## monoclinic TlPb₂O₂Br₃ (C2/m, no. 12)
r2SCAN+rVV10 results
volume: 25 Å³/atom

## hexagonal W₂MoC₃ (P6̄2m, no. 189)
DFT (r2SCAN) results
volume: 10 Å³/atom

## cubic ordered K₀.₅Na₀.₅MgH₃ (Fm3̄m, no. 225)
DFT (r2SCAN) results
volume: 12 Å³/atom

## Rb3GaO3 (C2/m)
DFT (r2SCAN) results
volume: 20 Å³/atom